Q: What does SG4 give for ZnPdAgMg [Pmmm] (remark: doubtful: the cell and its end members may not have kept one structure)?
A: The enthalpy of mixing ΔH_mix from the P4/mmm end members MgAg2Zn and MgPd2Zn is 21.64 meV per atom.